First-principles data

At the r2SCAN level, orthorhombic LiAuSe in Cmcm shows a hole mass (harmonic mean over directions) of 0.425 m_e.